{"formula": "cubic perovskite PbMnO3", "xc": "r²SCAN+U", "EFG Vzz (Pb) [×10²¹ V/m²]": 0.00, "EFG Vzz (Mn) [×10²¹ V/m²]": 0.00, "EFG Vzz (O) [×10²¹ V/m²]": 10.2, "oxygen electric field gradient (EFG) asymmetry parameter": 0.00, "magnitude of the O quadrupole coupling constant [MHz]": 6.34, "frequency of the uppermost O NQR line [MHz]": 1.90}
{"formula": "monoclinic CdAsBr", "sg": "P21/m", "xc": "r²SCAN+rVV10", "EFG Vzz (Cd) [×10²¹ V/m²]": -12.7, "cadmium electric field gradient (EFG) asymmetry parameter": 0.02, "EFG Vzz (As) [×10²¹ V/m²]": -22.4, "arsenic electric field gradient (EFG) asymmetry parameter": 0.56, "magnitude of the As quadrupole coupling constant [MHz]": 169, "frequency of the uppermost As NQR line [MHz]": 88.6}